Compound; Space group; Case; Method; Enthalpy of formation [eV/atom]
orthorhombic potassium lithium copper sulfide K2LiCu2S3; Amm2, no. 38; -; r2SCAN meta-GGA; -0.88
hexagonal intermetallic LiMg2Ga; P63/mmc, no. 194; -; r2SCAN meta-GGA; -0.17
trigonal CdSb7As; P3m1, no. 156; -; DFT (PBEsol); 0.04
tetragonal rubidium copper mercury phosphide RbCu4HgP2; I4/mmm, no. 139; -; r2SCAN meta-GGA; 0.00
trigonal cesium gold carbide Cs2AuC6; P-3m1, no. 164; -; DFT (PBE); -0.08
CaBi; P63/mmc; no spin; r2SCAN meta-GGA; -0.94
rhombohedral zinc gallium selenide Zn3Ga2Se6; R3, no. 146; -; r2SCAN meta-GGA; -0.78
LiNbSi2O7·3H2O; P1; -; r2SCAN meta-GGA; -2.04
Ti5CoGa4; P4/mmm; -; r2SCAN meta-GGA; -0.47
CaMgPb4H2; P4mm; -; r2SCAN meta-GGA; -0.21
cubic intermetallic ZrPtGa; F-43m, no. 216; -; r2SCAN meta-GGA; -0.94
monoclinic rubidium cadmium oxide Rb6Cd8O11; C2/c, no. 15; -; r2SCAN meta-GGA; -1.22